Computed values

At the r2SCAN on r2SCAN+rVV10 geometries level, a surface Ru atom (bonded to 9 Ru, and to Ga of the adsorbate; level with the adsorbate-free surface's top heavy atom; one of 3 alike) beside reacted GaCl3 (split into ClGa (on Ru) and 2 × Cl (on Ru)) on bare (0001)-oriented ruthenium surface (adsorbed at a surface density of 0.99 × 10¹⁴ per cm²) (remark: other products may be lower) shows a Bader charge of Ru (ground state) of -0.15 e, a Bader charge of Ru (with the core hole, counting its charge) of -0.42 e and a range of the initial-state Ru 3d5/2 shifts over the like atoms (highest less lowest) of 0.07 eV.